DFT results

At the DFT (r2SCAN) level, EuY(BO3)2 (R-3) shows a hole effective density of states (Nv) at 300 K of 4.4e+19 per cm³, a VB1–VB2 splitting in the spin channel of the VBM of 0.27 eV and a splitting between the highest spin-up and highest spin-down valence states of 0.51 eV.
According to DFT (r2SCAN), IrAsSe (Pca2<sub>1</sub>) has a hole effective mass along the a axis of 0.55 mₑ, a hole eff. mass (c direction) of 0.61 mₑ and a hole effective mass along b of 0.64 mₑ.